Crystal & Space group & Case & Theory & E_strained − E_unstrained [meV/atom] & Axial stress under uniaxial loading (tensile positive) [GPa] \\
\hline
MgScAlTe4 & I-4 & ε_[110] = -1%, uniaxial & SevenNet-0 (machine-learned potential) & 0.378 & -0.346 \\